First-principles data

PdPS in P213 by PBEsol → DOS within ~0.4 eV of EF 0.446 states/eV per atom
orthorhombic ScSe5 in Cmcm by LDA (remark: doubtful) → DOS within ~0.4 eV of EF 0.409 states/eV per atom
triclinic ordered Ge2.5Si2.5C in P1 by GFN1-xTB (tight binding) → DOS within ~0.4 eV of EF 0.165 states/eV per atom
cubic Co4RhNb in F-43m, neutral niobium-on-cobalt antisite defect, 24-atom cell by r²SCAN → DOS within ~0.4 eV of EF 0.933 states/eV per atom, spin polarisation near the Fermi level -53.19 %, total magnetization of the cell 24.85 μB, largest atomic spin magnetic moment 1.960 μB
orthorhombic Zn2Cu5Au in Pbam, gold-site platinum, 1 in 4 by r2SCAN+rVV10 → DOS within ~0.4 eV of EF 0.276 states/eV per atom
tetragonal ZrSc4N4 in I4/m, scandium-site bismuth, 1 in 16 by HSEsol+SOC → DOS within ~0.4 eV of EF 0.284 states/eV per atom
orthorhombic Sc5Sb4Se in Immm, neutral native antimony interstitial, 30-atom cell by r2SCAN+SOC → DOS within ~0.4 eV of EF 0.275 states/eV per atom
RuPdZnGa in F-43m by HSE06 → DOS within ~0.4 eV of EF 0.270 states/eV per atom
RuB2 in Pmmn, Be substituting for Ru, 1 in 8 by TM → DOS within ~0.4 eV of EF 0.244 states/eV per atom
orthorhombic Mn4WV3 in Pmmm by PBEsol → DOS within ~0.4 eV of EF 0.777 states/eV per atom
rhombohedral PdRhO2 in R-3m, neutral vacant oxygen site, 28-atom cell by r²SCAN → DOS within ~0.4 eV of EF 0.258 states/eV per atom
tetragonal Mo4Nb in I4/m, niobium-site hafnium, 1 in 5 by HSE06 → DOS within ~0.4 eV of EF 0.429 states/eV per atom
orthorhombic In5Hf3 in Cmmm by r2SCAN+SOC → DOS within ~0.4 eV of EF 0.487 states/eV per atom
triclinic Nb5S2 in P-1, neutral sulfur-on-niobium antisite defect (13-fold site), 28-atom cell by AM05 → DOS within ~0.4 eV of EF 0.708 states/eV per atom
ReFeP in Pnma by r²SCAN → DOS within ~0.4 eV of EF 0.469 states/eV per atom
MgSc4Zr in P4/mmm, Lu substituting for Sc (next to 8 Sc and 4 Zr), 1 in 16 by PBEsol → DOS within ~0.4 eV of EF 1.435 states/eV per atom